Computed values

| crystal | space group | case | theory | remark | result |
|---|---|---|---|---|---|
| NbWSiC₃ | P3m1 | neutral W vacancy (V(W)), periodic cell with 24 atoms | r2SCAN-L | doubtful: the average over energy may be far from the value at the Fermi level itself, and can even change the other way | density of states within about 0.4 eV of the Fermi level 0.427 states/eV per atom |
| TaN | P6̄2m | Cr substitutional on Ta (Cr(Ta)) (6-fold site), dopant: Cr, 11.1% | TASK | doubtful: the cells may differ in a second way, such as a distortion that only some of them made, so their differences needn't come from the stated change | density of states within about 0.4 eV of the Fermi level 0.212 states/eV per atom; spin polarisation near the Fermi level 42.37 %; net spin moment of the cell 2.168 μB; largest spin moment on one atom 2.919 μB |
| In2Ga3AsSb4 | R3m | - | GGA-PBEsol | - | formation energy -0.11 eV/atom |
| Co6Ge2Si | P-62m | - | GGA-PBEsol | - | volume 11.0 Å³/atom |
| (001) Nb surface | Cccm | film thickness 21.6 Å | GAM | - | density of states within about 0.2 eV of the Fermi level 1.165 states/eV per atom |
| Mg₂Sc₃Pd₃ | P6₃/mcm | neutral Pd-on-Sc antisite (Pd(Sc)), periodic cell with 32 atoms | HSE | - | density of states within about 0.4 eV of the Fermi level 0.545 states/eV per atom |
| SnAt2 | P63mc | sheet, 1 layer | LDA | - | hole mass (harmonic mean over directions) 0.759 m_e |
| Ga₄Al₂PBi₃Sb₂ | P1 | - | r²SCAN | - | mean distance from Bi to its 4 nearest neighbours 2.740 Å |